Relaxed structures from a DFT study of a neutral Te atom on As's site in clean GaAs(001)-c(4×4)β

They can include metastable forms and reference structures, such as a clean host or a free molecule. Learned potentials proposed many of the starting structures, and made any amorphous part.

A slab (As61Ga48H12Te, net moment 0.7 μB), relaxed in r2SCAN+rVV10 with the first 28 atoms held:
122
Lattice="11.2954 0 0 0 11.2954 0 0 0 32.5" pbc="T T F"
H 3.413 0.589 6
H 9.061 0.589 6
H 5.058 2.235 6
H 10.706 2.235 6
H 0.589 3.413 6
H 6.237 3.413 6
H 3.413 6.237 6
H 9.061 6.237 6
H 5.058 7.882 6
H 10.706 7.882 6
H 0.589 9.061 6
H 6.237 9.061 6
As 4.236 1.412 6.994
As 9.883 1.412 6.994
As 1.412 4.236 6.994
As 7.06 4.236 6.994
As 4.236 7.06 6.994
As 9.883 7.06 6.994
As 1.412 9.883 6.994
As 7.06 9.883 6.994
Ga 0 0 8.406
Ga 5.648 0 8.406
Ga 2.824 2.824 8.406
Ga 8.472 2.824 8.406
Ga 0 5.648 8.406
Ga 5.648 5.648 8.406
Ga 2.824 8.472 8.406
Ga 8.472 8.472 8.406
As 1.423 1.373 9.815
As 7.071 1.373 9.813
As 4.198 4.246 9.823
As 9.843 4.248 9.819
As 1.423 7.021 9.813
As 7.071 7.02 9.818
As 4.199 9.893 9.819
As 9.845 9.893 9.824
Ga 5.627 2.792 11.199
Ga 11.26 2.783 11.189
Ga 5.611 8.432 11.203
Ga 11.252 8.416 11.199
Ga 2.755 5.589 11.265
Ga 8.396 5.574 11.269
Ga 2.747 11.223 11.257
Ga 8.38 11.214 11.265
As 4.217 1.347 12.609
As 9.813 1.385 12.609
As 4.197 7.02 12.634
As 9.832 7.007 12.635
As 1.327 4.192 12.655
As 6.999 4.175 12.678
As 1.364 9.791 12.655
As 6.987 9.808 12.678
Ga 2.898 2.879 13.957
Ga 11.115 11.133 13.957
Ga 8.423 2.772 14.09
Ga 5.605 5.621 14.079
Ga 11.223 5.607 14.091
Ga 2.79 8.404 14.091
Ga 8.408 8.39 14.079
Ga 5.591 11.239 14.09
Te 1.363 1.354 15.518
As 7.011 1.354 15.475
As 4.206 4.211 15.493
As 9.8 4.212 15.519
As 1.363 7.001 15.476
As 7.01 7.002 15.517
As 4.207 9.806 15.52
As 9.801 9.806 15.494
Ga 5.609 2.763 16.896
Ga 2.759 5.6 16.905
Ga 11.253 8.407 16.896
Ga 8.403 11.245 16.905
Ga 8.394 5.61 16.979
Ga 5.617 8.399 16.97
Ga 11.117 2.898 17.097
Ga 2.895 11.111 17.106
As 6.981 4.15 18.346
As 4.155 6.982 18.339
As 9.86 7.029 18.339
As 7.028 9.855 18.347
As 9.793 1.313 18.37
As 4.222 1.403 18.369
As 1.402 4.217 18.377
As 1.312 9.788 18.376
Ga 8.391 2.744 19.787
Ga 2.786 2.781 19.83
Ga 5.522 5.522 19.767
Ga 11.264 5.622 19.787
Ga 2.748 8.385 19.787
Ga 8.491 8.485 19.767
Ga 11.226 11.227 19.83
Ga 5.622 11.265 19.787
As 7.007 7.003 20.984
As 9.893 4.117 21.106
As 4.117 9.893 21.105
As 1.359 1.355 21.158
As 7.007 1.356 21.249
As 1.359 7.003 21.249
As 4.165 4.163 21.321
As 9.847 9.845 21.321
Ga 8.424 5.585 22.329
Ga 5.588 8.424 22.323
Ga 11.271 2.74 22.638
Ga 2.741 11.268 22.64
Ga 8.508 0.107 22.753
Ga 5.506 2.607 22.753
Ga 2.607 5.501 22.753
Ga 0.109 8.505 22.753
As 7.102 4.284 23.88
As 9.726 6.907 23.879
As 4.287 7.102 23.873
As 6.908 9.724 23.875
As 4.009 1.338 24.222
As 10.005 1.374 24.222
As 1.341 4.004 24.223
As 1.377 10 24.224
As 8.892 3.305 25.33
As 10.705 5.118 25.329
As 6.105 6.11 25.292
As 7.901 7.904 25.292
As 3.31 8.886 25.328
As 5.123 10.701 25.328

A slab (As61Ga48H12Te), relaxed in r2SCAN+rVV10 with the first 28 atoms held:
122
Lattice="11.2954 0 0 0 11.2954 0 0 0 32.5" pbc="T T F"
H 3.413 0.589 6
H 9.061 0.589 6
H 5.058 2.235 6
H 10.706 2.235 6
H 0.589 3.413 6
H 6.237 3.413 6
H 3.413 6.237 6
H 9.061 6.237 6
H 5.058 7.882 6
H 10.706 7.882 6
H 0.589 9.061 6
H 6.237 9.061 6
As 4.236 1.412 6.994
As 9.883 1.412 6.994
As 1.412 4.236 6.994
As 7.06 4.236 6.994
As 4.236 7.06 6.994
As 9.883 7.06 6.994
As 1.412 9.883 6.994
As 7.06 9.883 6.994
Ga 0 0 8.406
Ga 5.648 0 8.406
Ga 2.824 2.824 8.406
Ga 8.472 2.824 8.406
Ga 0 5.648 8.406
Ga 5.648 5.648 8.406
Ga 2.824 8.472 8.406
Ga 8.472 8.472 8.406
As 1.423 1.373 9.814
As 7.071 1.373 9.821
As 4.197 4.247 9.821
As 9.845 4.246 9.815
As 1.422 7.021 9.82
As 7.071 7.021 9.813
As 4.197 9.895 9.815
As 9.845 9.894 9.82
Ga 5.61 2.786 11.203
Ga 11.259 2.785 11.193
Ga 5.61 8.433 11.19
Ga 11.257 8.433 11.203
Ga 2.749 5.574 11.269
Ga 8.396 5.573 11.258
Ga 2.749 11.222 11.26
Ga 8.398 11.221 11.269
As 4.187 1.363 12.621
As 9.846 1.369 12.621
As 4.196 7.02 12.618
As 9.832 7.01 12.619
As 1.341 4.165 12.665
As 6.995 4.175 12.664
As 1.349 9.822 12.665
As 6.989 9.811 12.662
Ga 8.435 2.77 14.048
Ga 2.774 2.758 14.055
Ga 5.589 5.611 14.055
Ga 11.222 5.595 14.052
Ga 2.789 8.419 14.052
Ga 8.419 8.403 14.054
Ga 5.58 11.24 14.052
Ga 11.241 11.255 14.06
As 7.014 1.354 15.435
As 1.361 7.004 15.435
As 1.365 1.357 15.485
As 4.178 4.189 15.451
As 9.824 4.184 15.486
As 7.008 7.004 15.486
As 4.181 9.833 15.489
As 9.824 9.829 15.45
Ga 5.605 2.769 16.836
Ga 11.249 8.414 16.843
Ga 11.244 2.771 16.901
Ga 2.752 5.593 16.852
Ga 8.407 5.588 16.911
Ga 5.597 8.418 16.907
Ga 2.774 11.245 16.914
Ga 8.414 11.245 16.853
As 9.817 1.335 18.288
As 4.214 1.394 18.285
As 6.986 4.144 18.298
As 1.371 4.199 18.295
As 4.148 6.986 18.284
As 9.863 7.008 18.282
As 1.328 9.819 18.282
As 7.019 9.865 18.294
Ga 8.411 2.738 19.71
Ga 2.799 2.8 19.705
Ga 5.521 5.525 19.684
Ga 11.248 5.588 19.724
Ga 2.738 8.411 19.688
Ga 8.476 8.463 19.662
Ga 11.23 11.23 19.719
Ga 5.619 11.287 19.717
As 7.004 6.996 20.918
As 1.387 1.364 21.042
As 4.111 9.905 21.027
As 9.873 4.102 21.097
As 7.032 1.368 21.218
As 4.153 4.169 21.244
As 1.348 7.011 21.167
As 9.846 9.824 21.198
Ga 5.583 8.437 22.219
Ga 8.375 5.567 22.292
Ga 0.028 2.707 22.544
Ga 2.738 11.283 22.539
Ga 8.576 0.072 22.649
Ga 2.602 5.521 22.65
Ga 0.098 8.529 22.637
Ga 5.475 2.611 22.666
As 9.677 6.942 23.807
As 4.229 7.177 23.779
As 6.914 9.735 23.769
As 6.932 4.4 23.871
As 10.279 1.106 24.118
As 1.314 10.059 24.116
As 4.014 1.324 24.151
As 1.342 4.037 24.153
Te 8.923 3.169 25.224
As 7.866 7.961 25.242
As 3.273 8.921 25.235
As 5.143 10.701 25.247
As 10.767 5.208 25.264
As 5.985 6.235 25.256

A slab (As61Ga48H12Te), relaxed in r2SCAN+rVV10 with the first 28 atoms held:
122
Lattice="11.2954 0 0 0 11.2954 0 0 0 32.5" pbc="T T F"
H 3.413 0.589 6
H 9.061 0.589 6
H 5.058 2.235 6
H 10.706 2.235 6
H 0.589 3.413 6
H 6.237 3.413 6
H 3.413 6.237 6
H 9.061 6.237 6
H 5.058 7.882 6
H 10.706 7.882 6
H 0.589 9.061 6
H 6.237 9.061 6
As 4.236 1.412 6.994
As 9.883 1.412 6.994
As 1.412 4.236 6.994
As 7.06 4.236 6.994
As 4.236 7.06 6.994
As 9.883 7.06 6.994
As 1.412 9.883 6.994
As 7.06 9.883 6.994
Ga 0 0 8.406
Ga 5.648 0 8.406
Ga 2.824 2.824 8.406
Ga 8.472 2.824 8.406
Ga 0 5.648 8.406
Ga 5.648 5.648 8.406
Ga 2.824 8.472 8.406
Ga 8.472 8.472 8.406
As 1.423 1.373 9.815
As 7.07 1.373 9.82
As 4.197 4.247 9.82
As 9.845 4.246 9.815
As 1.423 7.021 9.82
As 7.071 7.021 9.813
As 4.197 9.895 9.815
As 9.845 9.894 9.821
Ga 5.61 2.786 11.202
Ga 11.258 2.785 11.193
Ga 5.61 8.433 11.19
Ga 11.258 8.433 11.203
Ga 2.749 5.573 11.269
Ga 8.397 5.574 11.257
Ga 2.748 11.221 11.26
Ga 8.396 11.222 11.269
As 4.186 1.364 12.62
As 9.842 1.371 12.621
As 4.197 7.019 12.618
As 9.833 7.01 12.619
As 1.341 4.164 12.665
As 6.998 4.175 12.663
As 1.35 9.82 12.666
As 6.988 9.811 12.663
Ga 2.772 2.757 14.056
Ga 8.435 2.773 14.053
Ga 5.593 5.611 14.053
Ga 11.224 5.594 14.053
Ga 2.79 8.415 14.053
Ga 8.421 8.404 14.053
Ga 5.577 11.242 14.05
Ga 11.237 11.255 14.054
As 7.01 1.354 15.437
As 4.182 4.189 15.447
As 1.363 7 15.44
As 9.825 9.831 15.449
As 1.359 1.354 15.482
As 9.827 4.186 15.492
As 7.01 7.004 15.485
As 4.178 9.836 15.487
Ga 5.598 2.765 16.838
Ga 11.253 8.417 16.842
Ga 11.245 2.767 16.905
Ga 2.761 5.588 16.853
Ga 8.413 5.597 16.915
Ga 5.603 8.426 16.9
Ga 2.756 11.235 16.91
Ga 8.414 11.246 16.852
As 9.817 1.325 18.291
As 4.192 1.382 18.276
As 6.99 4.142 18.286
As 1.388 4.183 18.294
As 4.146 7.008 18.273
As 9.867 7.027 18.286
As 1.321 9.815 18.3
As 7.024 9.865 18.297
Ga 5.531 5.547 19.647
Ga 8.413 2.739 19.704
Ga 2.784 2.76 19.725
Ga 11.274 5.599 19.695
Ga 2.736 8.408 19.708
Ga 8.498 8.494 19.687
Ga 11.211 11.217 19.742
Ga 5.595 11.278 19.696
As 7.024 6.998 20.896
As 9.908 4.107 21.044
As 1.348 1.344 21.089
As 4.126 9.894 21.056
As 7.001 1.35 21.185
As 4.147 4.202 21.185
As 1.351 7.003 21.178
As 9.841 9.845 21.276
Ga 8.462 5.608 22.235
Ga 5.601 8.4 22.227
Ga 2.644 11.178 22.548
Ga 11.27 2.725 22.574
Ga 5.562 2.76 22.575
Ga 2.586 5.468 22.647
Ga 8.507 0.116 22.693
Ga 0.102 8.49 22.691
As 4.316 7.027 23.746
As 7.133 4.321 23.787
As 9.743 6.89 23.831
As 6.909 9.667 23.816
As 9.987 1.382 24.176
Te 3.954 1.489 24.232
As 1.365 3.979 24.154
As 1.396 9.923 24.211
As 6.093 6.089 25.226
As 7.896 7.888 25.239
As 8.865 3.315 25.268
As 10.71 5.122 25.256
As 3.353 8.7 25.27
As 5.211 10.394 25.385

A slab (As61Ga48H12Te, net moment 1 μB), relaxed in r2SCAN+rVV10 with the first 28 atoms held:
122
Lattice="11.2954 0 0 0 11.2954 0 0 0 32.5" pbc="T T F"
H 3.413 0.589 6
H 9.061 0.589 6
H 5.058 2.235 6
H 10.706 2.235 6
H 0.589 3.413 6
H 6.237 3.413 6
H 3.413 6.237 6
H 9.061 6.237 6
H 5.058 7.882 6
H 10.706 7.882 6
H 0.589 9.061 6
H 6.237 9.061 6
As 4.236 1.412 6.994
As 9.883 1.412 6.994
As 1.412 4.236 6.994
As 7.06 4.236 6.994
As 4.236 7.06 6.994
As 9.883 7.06 6.994
As 1.412 9.883 6.994
As 7.06 9.883 6.994
Ga 0 0 8.406
Ga 5.648 0 8.406
Ga 2.824 2.824 8.406
Ga 8.472 2.824 8.406
Ga 0 5.648 8.406
Ga 5.648 5.648 8.406
Ga 2.824 8.472 8.406
Ga 8.472 8.472 8.406
As 1.423 1.373 9.816
As 7.071 1.373 9.819
As 4.197 4.247 9.819
As 9.845 4.247 9.815
As 1.423 7.021 9.819
As 7.07 7.021 9.815
As 4.196 9.895 9.815
As 9.845 9.895 9.82
Ga 5.609 2.785 11.2
Ga 11.256 2.786 11.194
Ga 5.61 8.435 11.192
Ga 11.258 8.434 11.202
Ga 2.749 5.573 11.267
Ga 8.397 5.574 11.259
Ga 2.748 11.22 11.261
Ga 8.397 11.222 11.269
As 4.188 1.363 12.619
As 9.841 1.371 12.623
As 4.195 7.019 12.618
As 9.834 7.012 12.619
As 1.341 4.167 12.664
As 6.996 4.172 12.662
As 1.349 9.82 12.667
As 6.989 9.813 12.664
Ga 5.593 5.61 14.05
Ga 2.771 2.754 14.051
Ga 8.43 2.77 14.056
Ga 11.227 5.599 14.053
Ga 2.787 8.413 14.055
Ga 8.424 8.408 14.054
Ga 5.581 11.245 14.054
Ga 11.237 11.254 14.057
As 4.176 4.189 15.443
As 1.357 7.007 15.45
As 1.361 1.355 15.481
As 7.012 1.352 15.451
As 9.827 4.187 15.483
As 7.013 7.001 15.478
As 4.18 9.833 15.483
As 9.824 9.833 15.455
Ga 5.591 2.774 16.837
Ga 11.236 2.764 16.897
Ga 2.755 5.583 16.851
Ga 8.426 5.604 16.908
Ga 5.61 8.425 16.891
Ga 11.245 8.426 16.86
Ga 2.758 11.23 16.906
Ga 8.418 11.242 16.872
As 9.827 1.332 18.302
As 4.204 1.37 18.274
As 7.009 4.14 18.276
As 1.353 4.204 18.294
As 4.136 7.013 18.264
As 9.86 7.029 18.303
As 1.321 9.828 18.309
As 7.029 9.842 18.301
Ga 5.633 5.644 19.588
Ga 2.679 2.68 19.652
Ga 8.428 2.75 19.721
Ga 11.242 5.601 19.74
Ga 2.739 8.419 19.712
Ga 8.492 8.482 19.725
Ga 5.603 11.251 19.701
Ga 11.22 11.23 19.771
As 7.03 7.007 20.99
As 4.107 9.905 21.049
As 7.032 1.325 21.145
As 9.859 4.141 21.096
As 1.339 1.356 21.15
As 1.337 7.032 21.18
Te 4.179 4.155 21.327
As 9.854 9.844 21.272
Ga 5.577 8.449 22.259
Ga 8.36 5.531 22.39
Ga 11.249 2.78 22.604
Ga 2.752 11.26 22.602
Ga 8.546 0.13 22.667
Ga 0.086 8.504 22.707
Ga 5.739 2.458 22.879
Ga 2.469 5.664 22.859
As 6.902 9.771 23.793
As 9.673 6.953 23.856
As 4.275 7.185 23.863
As 7.052 4.27 24
As 4.055 1.288 24.204
As 10.012 1.38 24.184
As 1.26 4.073 24.248
As 1.364 10.006 24.178
As 8.887 3.279 25.328
As 10.625 5.182 25.337
As 7.816 8.051 25.314
As 3.279 8.904 25.311
As 5.155 10.676 25.316
As 5.984 6.421 25.454

A slab (As61Ga48H12Te), relaxed in r2SCAN+rVV10 with the first 28 atoms held:
122
Lattice="11.2954 0 0 0 11.2954 0 0 0 32.5" pbc="T T F"
H 3.413 0.589 6
H 9.061 0.589 6
H 5.058 2.235 6
H 10.706 2.235 6
H 0.589 3.413 6
H 6.237 3.413 6
H 3.413 6.237 6
H 9.061 6.237 6
H 5.058 7.882 6
H 10.706 7.882 6
H 0.589 9.061 6
H 6.237 9.061 6
As 4.236 1.412 6.994
As 9.883 1.412 6.994
As 1.412 4.236 6.994
As 7.06 4.236 6.994
As 4.236 7.06 6.994
As 9.883 7.06 6.994
As 1.412 9.883 6.994
As 7.06 9.883 6.994
Ga 0 0 8.406
Ga 5.648 0 8.406
Ga 2.824 2.824 8.406
Ga 8.472 2.824 8.406
Ga 0 5.648 8.406
Ga 5.648 5.648 8.406
Ga 2.824 8.472 8.406
Ga 8.472 8.472 8.406
As 1.425 1.373 9.813
As 7.069 1.373 9.819
As 4.197 4.245 9.82
As 9.845 4.247 9.815
As 1.422 7.021 9.821
As 7.072 7.021 9.814
As 4.196 9.897 9.814
As 9.845 9.893 9.822
Ga 5.614 2.789 11.204
Ga 11.263 2.787 11.19
Ga 5.612 8.438 11.187
Ga 11.255 8.431 11.207
Ga 2.747 5.569 11.267
Ga 8.399 5.576 11.261
Ga 2.745 11.218 11.26
Ga 8.392 11.22 11.267
As 4.186 1.363 12.617
As 9.843 1.371 12.608
As 4.196 7.02 12.606
As 9.833 7.009 12.629
As 1.339 4.165 12.67
As 7 4.176 12.668
As 1.347 9.819 12.67
As 6.988 9.81 12.667
Ga 8.455 2.777 14.048
Ga 5.598 5.629 14.047
Ga 2.784 8.4 14.048
Ga 2.778 2.753 14.052
Ga 11.224 5.593 14.067
Ga 8.419 8.404 14.065
Ga 5.573 11.244 14.05
Ga 11.22 11.251 14.05
As 7.038 1.341 15.424
As 4.169 4.216 15.435
As 1.334 1.368 15.471
As 9.828 4.187 15.508
As 1.361 7 15.453
As 7.011 7.004 15.499
As 4.192 9.805 15.48
As 9.822 9.829 15.462
Ga 5.724 2.891 16.745
Ga 2.637 11.115 16.818
Ga 11.236 2.769 16.94
Ga 2.764 5.606 16.884
Ga 8.422 5.607 16.941
Ga 5.6 8.404 16.94
Ga 11.235 8.403 16.866
Ga 8.424 11.244 16.883
As 9.816 1.328 18.315
Te 4.198 1.393 18.317
As 1.363 4.222 18.312
As 7.009 4.173 18.337
As 4.152 6.991 18.319
As 9.86 7.023 18.319
As 1.297 9.785 18.336
As 7.046 9.834 18.315
Ga 5.527 5.544 19.738
Ga 8.494 8.466 19.747
Ga 8.424 2.736 19.75
Ga 11.257 5.617 19.76
Ga 2.741 8.397 19.751
Ga 11.201 11.22 19.776
Ga 2.664 2.93 19.917
Ga 5.729 11.146 19.888
As 7.008 7 20.983
As 1.333 1.342 21.122
As 9.898 4.112 21.094
As 4.096 9.877 21.121
As 1.357 7.008 21.228
As 7.038 1.374 21.26
As 4.186 4.208 21.329
As 9.84 9.84 21.293
Ga 8.431 5.574 22.323
Ga 5.578 8.408 22.331
Ga 2.723 0.005 22.63
Ga 11.273 2.723 22.624
Ga 0.093 8.504 22.733
Ga 8.523 0.088 22.759
Ga 5.512 2.625 22.755
Ga 2.615 5.535 22.761
As 7.127 4.275 23.887
As 9.736 6.888 23.874
As 4.27 7.131 23.903
As 6.886 9.734 23.87
As 10.055 1.326 24.212
As 3.972 1.391 24.2
As 1.383 3.97 24.186
As 1.325 10.045 24.19
As 8.921 3.277 25.303
As 10.737 5.095 25.294
As 6.109 6.114 25.284
As 7.899 7.911 25.272
As 3.276 8.933 25.305
As 5.104 10.737 25.296

A slab (As61Ga48H12Te, net moment 0.9 μB), relaxed in r2SCAN+rVV10 with the first 28 atoms held:
122
Lattice="11.2954 0 0 0 11.2954 0 0 0 32.5" pbc="T T F"
H 3.413 0.589 6
H 9.061 0.589 6
H 5.058 2.235 6
H 10.706 2.235 6
H 0.589 3.413 6
H 6.237 3.413 6
H 3.413 6.237 6
H 9.061 6.237 6
H 5.058 7.882 6
H 10.706 7.882 6
H 0.589 9.061 6
H 6.237 9.061 6
As 4.236 1.412 6.994
As 9.883 1.412 6.994
As 1.412 4.236 6.994
As 7.06 4.236 6.994
As 4.236 7.06 6.994
As 9.883 7.06 6.994
As 1.412 9.883 6.994
As 7.06 9.883 6.994
Ga 0 0 8.406
Ga 5.648 0 8.406
Ga 2.824 2.824 8.406
Ga 8.472 2.824 8.406
Ga 0 5.648 8.406
Ga 5.648 5.648 8.406
Ga 2.824 8.472 8.406
Ga 8.472 8.472 8.406
As 1.425 1.371 9.819
As 7.069 1.373 9.823
As 4.197 4.247 9.814
As 9.845 4.247 9.814
As 1.423 7.022 9.822
As 7.069 7.023 9.818
As 4.197 9.895 9.82
As 9.844 9.895 9.814
Ga 5.593 2.778 11.199
Ga 11.255 2.788 11.19
Ga 5.608 8.434 11.203
Ga 11.266 8.451 11.198
Ga 2.764 5.58 11.265
Ga 8.398 5.571 11.255
Ga 2.75 11.22 11.271
Ga 8.389 11.205 11.265
As 9.856 1.343 12.609
As 4.186 1.359 12.638
As 4.196 7.022 12.634
As 9.82 7.039 12.606
As 1.366 4.152 12.655
As 6.969 4.187 12.652
As 1.353 9.821 12.681
As 6.984 9.811 12.678
Ga 8.312 2.649 13.96
Ga 0.05 5.719 13.959
Ga 2.785 2.756 14.088
Ga 5.579 5.609 14.086
Ga 2.802 8.43 14.084
Ga 8.42 8.416 14.085
Ga 5.565 11.227 14.085
Ga 11.239 11.243 14.087
As 1.387 1.329 15.505
As 6.985 1.33 15.491
As 4.18 4.187 15.48
Te 9.824 4.188 15.536
As 1.386 7.027 15.49
As 6.984 7.028 15.505
As 4.18 9.831 15.532
As 9.824 9.832 15.479
Ga 5.581 2.77 16.896
Ga 2.773 5.585 16.906
Ga 11.246 8.435 16.896
Ga 8.419 11.231 16.906
Ga 5.59 8.425 16.969
Ga 2.776 11.229 16.976
Ga 0.085 2.634 17.097
Ga 8.273 5.732 17.111
As 4.192 1.39 18.341
As 4.152 6.985 18.339
As 1.325 9.818 18.348
As 7.025 9.858 18.346
As 9.809 1.298 18.372
As 6.952 4.137 18.375
As 1.416 4.201 18.379
As 9.873 7.058 18.368
Ga 8.414 2.745 19.784
Ga 2.807 2.778 19.836
Ga 5.5 5.528 19.789
Ga 11.263 5.598 19.784
Ga 2.74 8.405 19.762
Ga 8.484 8.506 19.789
Ga 11.229 11.206 19.836
Ga 5.603 11.273 19.763
As 7.007 7.003 20.988
As 9.891 4.118 21.118
As 4.113 9.896 21.094
As 1.36 1.354 21.158
As 7.004 1.355 21.224
As 1.359 7.006 21.225
As 4.162 4.16 21.343
As 9.849 9.848 21.342
Ga 8.421 5.588 22.342
Ga 5.581 8.43 22.314
Ga 11.275 2.736 22.642
Ga 2.744 11.265 22.638
Ga 8.5 0.12 22.748
Ga 2.593 5.508 22.748
Ga 5.522 2.601 22.752
Ga 0.113 8.49 22.752
As 7.097 4.286 23.89
As 9.724 6.912 23.889
As 4.282 7.106 23.863
As 6.904 9.728 23.865
As 4.025 1.326 24.218
As 9.993 1.383 24.225
As 1.33 4.018 24.227
As 1.387 9.986 24.219
As 8.887 3.309 25.34
As 10.7 5.124 25.34
As 6.09 6.129 25.294
As 7.885 7.921 25.293
As 3.315 8.878 25.33
As 5.131 10.694 25.331
